With HSE06 + SOC, we obtain for mobile electrons in Ta2Rh2InSb (I-42d) a Seebeck coefficient S at room temperature and doping concentration 1e+18 cm⁻³ of -472 μV K⁻¹, a Seebeck coefficient S at room temperature and doping concentration 1e+19 cm⁻³ of -282 μV K⁻¹, a Seebeck coefficient S at room temperature and doping concentration 1e+20 cm⁻³ of -123 μV K⁻¹ and a Seebeck coefficient S at room temperature and doping concentration 1e+21 cm⁻³ of -35 μV K⁻¹.
Calculations on melilite-type Sm2Be2GeO7 with r²SCAN (remark: without LO-TO splitting) yield a highest-frequency Γ mode without LO–TO splitting of 967 cm^-1.